When the gas-phase ion-pair formation e⁻ + GaMeI2 → GaI2⁻ + CH3⁺ + e⁻ is calculated with CCSD(T)//ωB97X-D3(BJ) (remark: not checked against measurements), the thermochemical reaction threshold ΔE(0 K) is 9.63 eV.
When the electron-induced dipolar dissociation of gaseous WCl<sub>2</sub>Br<sub>3</sub> into Cl⁻ and WClBr<sub>3</sub>⁺ is calculated with ωB97M-V//ωB97X-D3(BJ) (remark: not checked against measurements), the thermochemical reaction threshold ΔE(0 K) is 7.03 eV.
We ran LDA on wurtzite Al<sub>0.67</sub>Sc<sub>0.33</sub>N with 8.33% B on the cation sublattice (zero stress, one Al<sub>28</sub>Sc<sub>16</sub>B<sub>4</sub>N<sub>48</sub> special quasirandom structure (SQS)) (remark: the same calculation in r2SCAN+rVV10 missed its lab check) and found that its high-frequency dielectric constant perpendicular to the c axis is 5.56 and its extraordinary component of the high-frequency dielectric tensor, E ∥ c is 5.86.
When a N interstitial defect in diamond cubic Si (defect charge +1, carrier-phonon scattering not included) is calculated with PBEsol (partly with r²SCAN force constants) + T-matrix and Boltzmann transport (remark: the same calculation in r2SCAN missed its lab check on dopants that give free carriers; from a small supercell, whose images affect the defect strongly; rough, as an atom is too loosely held to be harmonic), the phonon thermal conductivity at 300 K and a defect density of 1 × 10¹⁷ cm⁻³ is 131 W m-1 K-1, the κ<sub>L</sub> at 300 K with 1 × 10¹⁸ defects/cm³ is 126 W m-1 K-1, the κ<sub>L</sub> at 300 K with 1 × 10¹⁹ defects/cm³ is 104 W m-1 K-1 and the phonon thermal conductivity at 300 K and a defect density of 1 × 10²⁰ cm⁻³ is 56.4 W m-1 K-1.